DFT results

Task: estimate the PET-OMat-S (machine-learned potential) result for monoclinic BiTl2SbS4 (C2/m).
Answer: V/N 27.0 Å3/atom